Computed values

* Nd2GeO5 (P21/c): r2SCAN avg. Bader vol. (Nd) 16.5 Å^3, avg. Bader vol. (Ge) 8.2 Å^3, avg. Bader vol. (O) 15.0 Å^3
* A15 Nb3Ga: r2SCAN avg. Bader vol. (Nb) 17.1 Å^3, avg. Bader vol. (Ga) 17.6 Å^3
* CoIr3 (P63/mmc, #194): r2SCAN avg. Bader vol. (Co) 9.2 Å^3, avg. Bader vol. (Ir) 15.0 Å^3
* Sr5Ag2Ga2 (Cmce, #64): r2SCAN avg. Bader vol. (Sr) 23.5 Å^3, avg. Bader vol. (Ag) 48.0 Å^3, avg. Bader vol. (Ga) 43.7 Å^3
* CaLaMg17 (R3m, #160): r2SCAN avg. Bader vol. (Ca) 18.4 Å^3, avg. Bader vol. (La) 30.8 Å^3, avg. Bader vol. (Mg) 17.8 Å^3
* YbCoH3 (Pm-3m, #221): r2SCAN avg. Bader vol. (Yb) 14.5 Å^3, avg. Bader vol. (Co) 11.9 Å^3, avg. Bader vol. (H) 5.6 Å^3
* Mn2GeO4 (manganese(II) orthogermanate) (Pnma, #62): r²SCAN+U avg. Bader vol. (Mn) 10.4 Å^3, avg. Bader vol. (Ge) 8.1 Å^3, avg. Bader vol. (O) 14.2 Å^3
* Mg14ZnBi (Amm2, #38): r2SCAN avg. Bader vol. (Mg) 16.3 Å^3, avg. Bader vol. (Zn) 35.4 Å^3, avg. Bader vol. (Bi) 48.5 Å^3